First-principles data

PBEsol on HSE06 geometries predicts that a substitutional indium dopant adjacent to the carbon interstitial in diamond cubic Si (No. 227) (charge 0, spin 1/2, about Cs symmetry, nucleus: Si with 1 C at 1.81 Å and 3 Si at 2.33 to 2.39 Å, 1.81 Å from the atom with the most spin) (remark: sensitive to the k-mesh) has a net spin on the atom (in its Voronoi cell) of 0.020 electrons.
DD-PBE0 on HSE06 geometries predicts that phosphorus incorporated on the nitrogen sublattice in β-Si3N4 (charge +1, spin 1/2, on the N site with 3 Si at a mean 1.73 Å, about C3h symmetry, nucleus: P with 3 Si at 2.12 to 2.13 Å, part of the defect and with the most spin) (remark: this charge is never the stable one) has a net spin on the atom (in its Voronoi cell) of 0.641 electrons.
HSE06 predicts that a vacancy of C next to a vacancy of Si in 3C-SiC (F-43m) (3C polytype, charge +1, spin 3/2, about C3v symmetry, nucleus: Si with 4 C at 1.88 to 1.89 Å, 4.61 Å from the atom with the most spin, mean of 6 alike) (remark: a state with opposed spins is lower; not HSE06's ground state) has a net spin on the atom (in its Voronoi cell) of 0.007 electrons, a net s spin on the atom (in its PAW sphere) of 0.001 electrons, a net p spin on the atom (in its PAW sphere) of 0.003 electrons and a net d spin on the atom (in its PAW sphere) of 0.001 electrons.
HSE06 gives the molybdenum interstitial in baddeleyite-type HfO2 (charge +2, spin 1, about Ci symmetry, nucleus: Hf with 7 O at 2.03 to 2.23 Å, 3.83 Å from the atom with the most spin, mean of 2 alike) (remark: the ground state is unsure) a net spin on the atom (in its Voronoi cell) of 0.005 electrons and a net d spin on the atom (in its PAW sphere) of 0.005 electrons.
r2SCAN on HSE06 geometries gives Al on Si's site next to interstitial H in α-quartz SiO2 (P3221) (charge -1, spin 1/2, about C1 symmetry, nucleus: Si with 4 O at 1.57 to 1.63 Å, 3.52 Å from the atom with the most spin) (remark: this charge is never the stable one) a net spin on the atom (in its Voronoi cell) of 0.004 electrons.